First-principles data

DFT-PBE predicts that a sheet of In2PbGeI2 (remark: doubtful) has a WF of 4.8 eV.